Computed values

We ran hybrid DFT (HSE06) on the (10-10) surface of Mg6RhBi2 (space group P-62m) (7.0 Å film) and found that its DOS near EF (about ±0.2 eV) is 0.136 states/eV per atom.
We ran PET-MAD-S 1.6 (machine-learned potential) on the Pb_{Sn} defect in orthorhombic SnSi4 (space group Imm2) (1 in 10) and found that its ΔE_sub is 0.69 eV.
When orthorhombic La2PtAs (space group Cmcm) is calculated with SevenNet-l3i5 (machine-learned potential), the volume is 27.8 Å^3/atom.
We ran DFT (r2SCAN) on Hg substituting for In (site 2 of 3) in In3Al5P6As2 (space group Pm) (1 in 6) and found that its cell length a is 6.994 Å, its lattice parameter b is 3.988 Å, its unit-cell parameter c is 13.31 Å, its mean dopant-site bond length (CN = 4) is 2.550 Å and its change in average atomic volume is -0.203 %.
We ran rVV10 on a sheet of monoclinic Hf4VS8Se2 (space group Cm) (2 layers) and found that its energy of cleavage is 0.40 J/m^2.
We ran HSEsol on the neutral Cu_{Sn} defect in tetragonal Pd2CuSn (space group P4/mmm) (32-atom cell) (remark: doubtful: the average over energy may be far from the value at the Fermi level itself, and can even change the other way) and found that its DOS near EF (about ±0.4 eV) is 0.251 states/eV per atom.
We ran vdW-DF2 on HfZrS2Se2 (space group P3m1) and found that its theoretical largest gap near EF is 0.688 eV and its theoretical energy gap between occupied and unoccupied states is 0.688 eV.
When tetragonal Cs2ThBrI5 (space group I4mm) is calculated with hybrid DFT (HSE06), the theoretical largest gap near EF is 4.041 eV and the theoretical energy gap between occupied and unoccupied states is 4.041 eV.
We ran PET-OMAD-S (machine-learned potential) on tetragonal CaNb2Ir2 (space group I4/mmm) and found that its volume is 20.2 Å^3/atom.
We ran vdW-DF2 on cubic IrAsSe (space group P213) and found that its ΔHf is -0.32 eV atom⁻¹.
We ran hybrid DFT (HSE06) on a (100)-oriented surface of alpha-YSF (space group P4/nmm) (20.5 Å film) and found that its ionisation energy is 6.18 eV.
We ran DFT (r2SCAN) on a (100)-oriented surface of monoclinic CoVO4 (space group C2/m) (11.0 Å film) and found that its surface energy σ is 1.12 J/m^2.
We ran DFT (PBEsol) on the (100) surface of Mn5Ge (space group Cmmm) (5.6 Å film) (remark: doubtful) and found that its work function is 4.85 eV.
When a (100)-oriented surface of monoclinic TlAuI6 (space group C2/m) (14.7 Å film) is calculated with DFT (r2SCAN), the mean nearest-neighbor separation is 2.797 Å, the vertical distance between the film's topmost and bottommost nuclei is 12.86 Å and the closest atom–atom distance is 2.579 Å.
When Ti4AlSb (space group C2/m) is calculated with DFT (PBEsol), the theoretical energy gap is 0.00 eV.
When the neutral V_{Te} defect in tetragonal FrRb3Te2 (space group P-4m2) (24-atom cell) is calculated with DFT (r2SCAN), the mean outward displacement of first-shell atoms from the defect site is 0.080 Å and the largest atomic shift in the host crystal is 0.280 Å.